1. BiMg₂IrO₈ [No. 65]: DFT-r2SCAN reflectance (450 nm) 22 %, reflectance (550 nm) 39 %, reflectance (633 nm) 41 %, reflectance (650 nm) 40 %
2. Cu₃Al [No. 166]: DFT-r2SCAN reflectance (450 nm) 42 %, reflectance (550 nm) 49 %, reflectance (633 nm) 77 %, reflectance (650 nm) 81 %
3. TbPtGa [No. 62]: DFT-r2SCAN reflectance (450 nm) 41 %, reflectance (550 nm) 47 %, reflectance (633 nm) 54 %, reflectance (650 nm) 54 %
4. Co₂Pd [No. 139]: DFT-r2SCAN reflectance (450 nm) 57 %, reflectance (550 nm) 65 %, reflectance (633 nm) 68 %, reflectance (650 nm) 68 %
5. CdBiSb [No. 5]: r2SCAN+rVV10 reflectance (450 nm) 67 %, reflectance (550 nm) 68 %, reflectance (633 nm) 67 %, reflectance (650 nm) 66 %
6. Ca₃Ni₂Ge₈ [No. 65]: DFT-r2SCAN reflectance (450 nm) 57 %, reflectance (550 nm) 56 %, reflectance (633 nm) 58 %, reflectance (650 nm) 58 %
7. RhGa₅ [No. 63]: DFT-r2SCAN reflectance (450 nm) 59 %, reflectance (550 nm) 58 %, reflectance (633 nm) 59 %, reflectance (650 nm) 60 %
8. Sc6Mg5Al [Cmmm]: DFT-r2SCAN reflectance (450 nm) 58 %, reflectance (550 nm) 57 %, reflectance (633 nm) 58 %, reflectance (650 nm) 58 %
9. Ca2NiZn [Amm2]: DFT-r2SCAN reflectance (450 nm) 56 %, reflectance (550 nm) 59 %, reflectance (633 nm) 58 %, reflectance (650 nm) 58 %
10. La₂Ni₅Zn₅ [No. 47]: DFT-r2SCAN reflectance (450 nm) 55 %, reflectance (550 nm) 57 %, reflectance (633 nm) 60 %, reflectance (650 nm) 60 %
11. Y₃AsP₂ [No. 139]: DFT-r2SCAN reflectance (450 nm) 34 %, reflectance (550 nm) 35 %, reflectance (633 nm) 37 %, reflectance (650 nm) 37 %
12. Y3Ag3In8 [Immm]: DFT-r2SCAN reflectance (450 nm) 62 %, reflectance (550 nm) 61 %, reflectance (633 nm) 61 %, reflectance (650 nm) 62 %
13. Y5Ru2Te2 [Cmce]: r2SCAN+rVV10 reflectance (450 nm) 44 %, reflectance (550 nm) 46 %, reflectance (633 nm) 44 %, reflectance (650 nm) 43 %
14. ScIrIn₂ [No. 63]: DFT-r2SCAN reflectance (450 nm) 53 %, reflectance (550 nm) 51 %, reflectance (633 nm) 52 %, reflectance (650 nm) 52 %
15. TiNb₂Al₂ [No. 127]: DFT-r2SCAN reflectance (450 nm) 47 %, reflectance (550 nm) 46 %, reflectance (633 nm) 47 %, reflectance (650 nm) 47 %
16. Ag₅Zn₆Ga [No. 71]: DFT-r2SCAN reflectance (450 nm) 72 %, reflectance (550 nm) 75 %, reflectance (633 nm) 75 %, reflectance (650 nm) 75 %